perturbation theory (r2SCAN) gives ordered Hg₀.₂Zn₀.₈Te (I-4) (temperature: 300, bands: hse06, carriers: electrons, doping: 19) an electronic contribution to the dielectric constant as entered in AMSET of 8.7. perturbation theory (r2SCAN) gives Be₄ZnSe₅ (R3m) (temperature: 300, bands: hse06, carriers: holes, doping: 19) an electronic contribution to the dielectric constant as entered in AMSET of 5.7. perturbation theory (r2SCAN) predicts that ICl (P21/c) has an electronic contribution to the dielectric constant as entered in AMSET of 5.1. perturbation theory (r2SCAN) predicts that GeP2 (Pmc21) (temperature: 300, bands: hse06, carriers: holes, doping: 19) has an electronic contribution to the dielectric constant as entered in AMSET of 8.0. perturbation theory (r2SCAN) gives PdCl₂ (C2/m) (temperature: 300, bands: hse06, carriers: holes, doping: 19) an electronic contribution to the dielectric constant as entered in AMSET of 4.7. perturbation theory (r2SCAN) gives CuAlSeS (I212121) (temperature: 300, bands: hse06, carriers: holes, doping: 19) an electronic contribution to the dielectric constant as entered in AMSET of 6.5. DFT-r2SCAN gives MgCuRbSe₂ (I-4m2) (temperature: 300, carriers: holes, doping: 19) an electronic contribution to the dielectric constant as entered in AMSET of 4.9, a static dielectric constant ε_s (AMSET input) of 9.4, an effective polar phonon energy of 18 meV and a longitudinal modulus C_L as entered in AMSET of 55 GPa. perturbation theory (r2SCAN) predicts that Ti₃ZrPb₄O₁₂ (I4mm) (temperature: 300, bands: hse06, carriers: holes, doping: 19) has an electronic contribution to the dielectric constant as entered in AMSET of 5.9.